Cs2CuF6 (space group I4/mmm)
functional: r2SCAN shifted to the HSE06 gap
zero-frequency electronic refractive index: 1.64
optical permittivity ε_opt: 2.70
refractive index at 589 nm: 1.81
double refraction at long wavelengths: 0.022
birefringence value (Δn) at λ = 589 nm: 0.114
direct absorption onset at α = 1 μm⁻¹: 2.07 eV

thallium gold chloride Tl₂AuCl₄ (space group P4/mmm, #123)
functional: r2SCAN+rVV10 shifted to the HSE06 gap
zero-frequency electronic refractive index: 2.14
optical permittivity ε_opt: 4.59
refractive index at 589 nm: 1.51
double refraction at long wavelengths: 0.329
birefringence value (Δn) at λ = 589 nm: 0.685
direct absorption onset at α = 1 μm⁻¹: 1.79 eV

C₆H₅FN₂O (space group P2₁/c, #14)
functional: r2SCAN+rVV10 shifted to the HSE06 gap
zero-frequency electronic refractive index: 1.82
optical permittivity ε_opt: 3.30
refractive index at 589 nm: 1.90
double refraction at long wavelengths: 0.647
birefringence value (Δn) at λ = 589 nm: 0.782
Abbe number Vd: 13

TbPS₄ (space group I4₁/acd, #142)
functional: r2SCAN shifted to the HSE06 gap
zero-frequency electronic refractive index: 2.36
optical permittivity ε_opt: 5.56
refractive index at 589 nm: 2.47
double refraction at long wavelengths: 0.048
birefringence value (Δn) at λ = 589 nm: 0.055
Abbe number Vd: 17